DFT results

Q: What does WC give for a 2D sheet of ordered GeTe0.5Se0.5?
A: The computed energy band gap is 0.9 eV.